When the band of the umbrella of CH3 bonded to Si (3 modes per cell) at the reacting site before the step O-SiMe3* + MgCp2 → O-Mg(C5H5)* + Si(C5H5)Me3 (earlier: SiMe3(NMe2) binds at O-H and loses NMe2 as HNMe2) on Q³ α-cristobalite SiO<sub>2</sub>(101) surface (4.9 SiOH nm⁻²) (cell covering 1.6 square nanometres) is calculated with PBEsol (remark: such values missed their lab check in r2SCAN+rVV10), the harmonic vibrational frequency (intensity-weighted average) is 1216 cm-1.

We ran PBEsol on the band of the antisymmetric Hf-O stretch of O bonded to two Hf and Mo (mixed with the skeletal bend at Mo bonded to Cl and five O; skeletal bend at Hf bonded to seven O; one mode per cell) at the reacting site after the step O-H* + MoO2Cl2 → O-MoO2Cl* + HCl on HfO<sub>2</sub>(001) (monoclinic, hydroxylated, 7.6 bridging OH/nm²) (cell covering 1.1 square nanometres) (remark: such values missed their lab check in r2SCAN+rVV10; the product may have lower forms; less sure, as it couples to atoms that were held) and found that its ν̃_harm is 642 cm-1.

We ran PBEsol on the band of the antisymmetric Si-C stretch of CH3 bonded to Si (mixed with the rock of CH3 bonded to Si; one mode per cell) at the reacting site after the step SiMe3* → SiMe2* + Me* (earlier: SiMe3(NMe2) dissociates at its bond to NMe2) on adsorbate-free Ir(111) (cell covering 1.0 square nanometres) (remark: such values missed their lab check in r2SCAN+rVV10; the product may have lower forms) and found that its ν̃_harm is 637 cm-1.

When a loss peak (mostly the O-H stretch of weakly hydrogen-bonded OH bonded to Ga) in the infrared difference spectrum (after less before, reacting groups only, field normal to the surface, 20 cm-1 line width) of the step O-H* + O-SiH2(NHtBu)* → (O)2SiH2* + tBuNH2 (earlier: SiH2(NHtBu)2 binds at O-H and loses NHtBu as tBuNH2) on amorphous InGaZnO<sub>4</sub> with 6.9 OH/nm² (cell covering 1.2 square nanometres) is calculated with r²SCAN+rVV10 (remark: such values missed their lab check in r2SCAN+rVV10; one small patch, and a learned potential made the glass; the product may have lower forms), the ν̃_harm is 3817 cm-1.